First-principles data

[PBEsol] interfacial diffusion of Cl at the Mo(110)/Ru(0001) coincidence interface, 15:16 interface supercell, azimuthal rotation 24.7°, misfit strain of 3% and 0.9% taken up by Ru (remark: the same calculation in r2SCAN missed its lab check; an idealized interface): migration barrier of the pair of substitutional Cl and a vacancy on Mo sites (along [-111]) = 1.97 eV, migration barrier of the pair of substitutional Cl and a vacancy on Mo sites (along [1-12]) = 1.97 eV, migration barrier of the Cl interstitial or interstitialcy (along [-111]) = 1.28 eV, migration barrier of the Cl interstitial or interstitialcy (along [1-12]) = 1.28 eV